Simulation summary

When Co8Fe3Ru3Ni2 [No. 42] is calculated with PBEsol (remark: doubtful: the cell and its end members may not have kept one structure), the ΔH_mix relative to Co4Fe3Ni (P-4m2) and Co4Ru3Ni (P-4m2) is 25.97 meV atom⁻¹.